First-principles data

| Formula | Space group | System | Functional | Chemical isomer shift of antimony with respect to InSb [mm/s] | Quadrupole coupling eQV_zz at the Sb site [mm/s] | EFG Vzz (Sb) [×10²¹ V/m²] | EFG asymmetry parameter η at the Sb site |
|---|---|---|---|---|---|---|---|
| C12H18F12FeN6Sb2 | R-3, no. 148 | antimony-121 Mössbauer spectra | r2SCAN+rVV10 | 9.94 | 0.12 | -0.28 | 0.00 |
| Sn3SbF9 | Pbcm, no. 57 | antimony-121 Mössbauer spectra | DFT-r2SCAN | -6.40 | 15.18 | -34.6 | 0.01 |
| Sr2Pt4Sn3Sb | P-4m2 | 121Sb Mössbauer spectrum | DFT-r2SCAN | 0.58 | 6.34 | -14.5 | 0.00 |
| RbVSbI6 | P312 | 121Sb Mössbauer spectrum | r2SCAN+rVV10 | -8.51 | -0.63 | 1.43 | 0.17 |
| Ti10GaSb6 | P-31m, no. 162 | antimony-121 Mössbauer spectra | DFT-r2SCAN | 2.01 | -4.09 | 9.34 | 0.75 |
| Ca2LaSbO6 | Pc, no. 7 | antimony-121 Mössbauer spectra | DFT-r2SCAN | 8.23 | 1.07 | -2.43 | 0.63 |
| V2SbO6 | P42nm | 121Sb Mössbauer spectrum | DFT-r2SCAN | 7.38 | -2.44 | 5.57 | 0.47 |
| FrKNaSb | P-3m1 | 121Sb Mössbauer spectrum | r2SCAN+rVV10 | 0.92 | -0.28 | 0.64 | 0.00 |
| Au3Sb2 | Ibam, no. 72 | antimony-121 Mössbauer spectra | DFT-r2SCAN | -2.05 | 3.13 | -7.13 | 0.20 |
| Ba7BiSb2O2 | I4/mmm | 121Sb Mössbauer spectrum | r2SCAN+rVV10 | 1.25 | 2.57 | -5.85 | 0.00 |
| NiSbAs | Pmn21, no. 31 | antimony-121 Mössbauer spectra | DFT-r2SCAN | -0.94 | -3.53 | 8.06 | 0.65 |
| Sc2Zr2BiSb | I4mm | 121Sb Mössbauer spectrum | DFT-r2SCAN | 2.14 | 0.72 | -1.63 | 0.00 |
| K2TlSbI6 | R3, no. 146 | antimony-121 Mössbauer spectra | r2SCAN+rVV10 | -8.38 | -0.05 | 0.112 | 0.00 |
| Pr3Cu3Sb4 | I-43d, no. 220 | antimony-121 Mössbauer spectra | DFT-r2SCAN | 1.02 | 7.88 | -18.0 | 0.00 |
| YSbAt6 | C2 | 121Sb Mössbauer spectrum | r2SCAN+rVV10 | -7.69 | 0.66 | -1.50 | 0.33 |
| MgSnSb | P21/m | 121Sb Mössbauer spectrum | r2SCAN+rVV10 | 0.35 | -6.91 | 15.8 | 0.61 |